With r2SCAN + harmonic transition-state theory, we obtain for an intact Al–O bond close to the Al$_{2}$O$_{3}$/In$_{0.5}$Ga$_{0.5}$As(001) interface with As termination (1.0 Å into the amorphous Al2O3 from interface 1, the upper As-terminated (001) face of In0.5Ga0.5As against Al2O3, total charge 0, reaction: Al-O + HCl → Al-Cl + H-O) (remark: one path at one site in one model; the bonds that change differ from those named; an end point may not be fully relaxed; more than one step, with one saddle converged; only H's modes are counted; no tunnelling; not checked against measurements) a kinetic isotope effect on the reverse rate, hydrogen over deuterium (at 125 °C) of 4.7 and a kinetic isotope effect on the reverse rate, hydrogen over deuterium (at 400 °C) of 2.6.
With r2SCAN + harmonic transition-state theory, we obtain for an Ga3≡N• dangling bond near the Al$_{2}$SiO$_{5}$/GaN(0001) interface (1.1 Å into the GaN from interface 2, the N face, (000-1), of GaN against Al2SiO5, total charge +1, reaction: among the atoms of N-H + H on an anion, a step that breaks N-H and O-H and forms N-H and O-H) (remark: one path at one site in one model; a more direct path may be much lower; only H's modes are counted; no tunnelling; not checked against measurements) a kinetic isotope effect on the reverse rate, hydrogen over deuterium (at 125 °C) of 2.8 and a kinetic isotope effect on the reverse rate, hydrogen over deuterium (at 400 °C) of 1.9.